Computed values

| crystal | symmetry | case | theory | E_surf [J m-2] |
|---|---|---|---|---|
| Cs2PdAu2 | Cmce | (001) surface | r2SCAN+rVV10 | 0.53 |
| Lu2Zn4HfO4S5 | I-4m2 | (101) surface | r²SCAN | 0.83 |
| (011̄2)-oriented Ba₅Ru₂O₉I₂ surface | No. 166 | - | r2SCAN+rVV10 | 0.81 |
| Sr3Lu2Si3O12 | Ia-3d | (100) surface | r²SCAN | 1.61 |
| (011̄2)-oriented ScAl₃O₆ surface | No. 146 | - | r²SCAN | 1.69 |
| (001)-oriented Hf₃Se₂ surface | No. 139 | - | r2SCAN+rVV10 | 0.26 |
| (001)-oriented VZn surface | No. 67 | - | r²SCAN | 1.28 |
| Ac2SnO | Cmcm | (150) surface | r²SCAN | 0.73 |
| (112̄2)-oriented La₂Y₃Ge₃ surface | No. 193 | - | r²SCAN | 1.02 |
| (112̄6)-oriented Zr₃N surface | No. 167 | - | r²SCAN | 2.02 |
| (C₃AsN₃F₈)₃(C₃AsN₃IF₇) | No. 1 | (11̄0) surface plane | r2SCAN+rVV10 | 0.14 |
| (100)-oriented MoZn₄In₈Sn₃P₁₆ surface | No. 115 | - | r²SCAN | 0.76 |
| (100)-oriented CdBe₄Te₅ surface | No. 119 | - | r2SCAN+rVV10 | 0.49 |
| YB3O6 | P21/c | (001) surface | r²SCAN | 0.53 |
| NdMgGa2 | I41/amd | (116) surface | r²SCAN | 1.00 |
| (110)-oriented Rb₃₁SrLaTi₇O₃₂ surface | No. 1 | - | r²SCAN | 0.35 |
| (110)-oriented Sc₆Ir₂O surface | No. 14 | - | r²SCAN | 1.48 |
| (103̄)-oriented Ti₂VO₆ surface | No. 12 | - | r2SCAN+rVV10 | 0.85 |
| (100)-oriented tetragonal CaTiO₃ surface | - | - | r²SCAN | 1.16 |
| (100)-oriented CaAl₃SiN₅ surface | No. 4 | - | r²SCAN | 1.74 |
| (100)-oriented InGa₂AlO₆ surface | No. 11 | - | r²SCAN | 0.54 |
| (210)-oriented CsBa₇Sc₄Nb₄O₂₄ surface | No. 215 | - | r²SCAN | 1.29 |
| (100)-oriented La₈Ta₆SiTeO₃₂ surface | No. 1 | - | r²SCAN | 0.85 |
| Li2PtAl2 | P-3m1 | (0001) surface | r²SCAN | 0.27 |